{"formula": "wurtzite GaN", "sg": "P63mc", "case": "Al on Ga's site next to Li on Ga's site, net spin 2 μB at charge 0 and 1 μB at charge -1", "xc": "HISS", "remark": "such barriers missed their lab check, and real ones can be far lower", "Marcus capture barrier (electron capture at charge 0) [eV]": 1.54, "Marcus capture barrier (hole capture at charge -1) [eV]": 0.01}
{"formula": "gas-phase protolysis Pt(CH3)(NH2)(cod) + NH3 → Pt(NH2)2(cod) + CH4", "case": "cod: 1,5-cyclooctadiene", "xc": "ωB97X-D3(BJ)", "Pt-C distance (reacting bond in the first reactant) [Å]": 2.05, "Pt-C Mayer bond order (reacting bond in the first reactant)": 0.91, "Hirshfeld charge on the Pt in the first reactant [e]": 0.41, "H-N distance (reacting bond in the second reactant) [Å]": 1.01, "H-N Mayer bond order (reacting bond in the second reactant)": 1.00}
{"formula": "the gas-phase silylation YCl3 + Si2Cl6 → Y(SiCl3)Cl2 + SiCl4", "xc": "ωB97X-D3(BJ)", "Si-Cl distance (new bond in the second product) [Å]": 2.02, "Si-Cl Mayer bond order (new bond in the second product)": 1.25, "Hirshfeld charge on the Si in the second product [e]": 0.34}
{"formula": "antimony-doped TiO2 in the anatase (I41/amd) structure (Sb on 3.12% of Ti sites, 9.1×10²⁰ Sb atoms per cm³)", "case": "periodic charge-neutral doping, pristine r2SCAN lattice constants, SOC not included", "xc": "r2SCAN", "remark": "the same calculation in HSE06 missed its lab check", "optical effective mass along c (undoped host with as many electrons in rigid bands) [m_e]": 6.14, "optical effective mass perpendicular to c (undoped host with as many electrons in rigid bands) [m_e]": 0.615}
{"formula": "HfN", "sg": "Fm-3m", "case": "beryllium substitutional on hafnium (BeHf), chemical potentials bounded by the elemental phases or spontaneous vacancy formation, competing compounds not considered", "xc": "r2SCAN", "remark": "not checked against measurements", "solution energy (Hf-rich, Be from bulk Be) [eV]": 1.90, "solution energy (N-rich, Be from bulk Be) [eV]": 1.02}
{"formula": "outward migration of atomic phosphorus at the silicon-terminated (10-12) surface of NbSi2", "case": "1.0 phosphorus atoms per square nanometer, reaching the best surface site from the best buried site no deeper than 2.15 Å", "xc": "BEEF-vdW + harmonic transition-state theory on rescaled rev-vdW-DF2 geometries and vibrations", "remark": "not checked against measurements; a host atom moved far off its site; metastable, as a structure with a displaced host atom lies over 1 eV lower; the saddle leads to a state with a displaced host atom; almost no barrier, so only a formal rate", "log10 of the rate constant in s⁻¹ (200 °C)": 12.5, "log10 of the rate constant in s⁻¹ (300 °C)": 12.5, "log10 of the rate constant in s⁻¹ (400 °C)": 12.6}
{"formula": "Si0.5Ge0.5(100) with Si–OH and Ge–H on every dimer, alternating sides along the dimer row", "case": "Al atom (in C4H10Al; bonded to 2 C, and to O of the surface) of reacted AlEt3 (split into C4H11AlO (with OH from the slab, with no bond to the surface) and C2H5 (on Si)), θ = 0.82 nm⁻²", "xc": "r2SCAN ΔSCF on r2SCAN+rVV10 geometries", "remark": "its lab check passed, but had no case like this; one random arrangement of the alloy; its calibration, in a metal, may not carry over; other products may be lower", "core-level Al 2p3/2 binding energy (from the vacuum level of the adsorbate-free surface, calibrated to one measured line) [eV]": 78.47}
{"formula": "wurtzite ZnO(10-10) fluorinated to 11.9 F/nm²", "case": "surface F atom (bonded to Zn, and to Mo of the adsorbate; 0.1 Å below the adsorbate-free surface's top heavy atom) beside intact adsorbed MoO2Cl2, θ = 0.75 nm⁻²", "xc": "HSE06 ΔSCF on r2SCAN+rVV10 geometries", "remark": "its lab check passed, but had no case like this; the surface is metastable, as it has a lower form; partly dissociated, with a bond stretched by over 18%; at best metastable, as a reacted form is lower; a bond of the surface opens", "core-level F 1s binding energy (from the vacuum level of the adsorbate-free surface, calibrated to one measured line) [eV]": 691.54}